* SiGe (F-43m) at a substitutional Be doping level of 7.3×10²⁰ cm⁻³ (Si-site dopant fraction x = 3.12%), chemically ordered alloy, periodic neutral impurities, r2SCAN lattice of the undoped host, spin-orbit coupling neglected: r2SCAN (remark: not checked against measurements) hole Fermi energy E$_v$ − E$_F$ of the undoped host at equal hole density in the rigid-band approximation 0.451 eV, rigid-band density of states at the Fermi level of the undoped host at the same hole concentration 5.5e+21 per eV per cm³
* a single Pt adatom on Pt(111) under 1.5% of biaxial tension: PBEsol (remark: not checked against measurements) lowest-barrier direction's hop activation energy 0.359 eV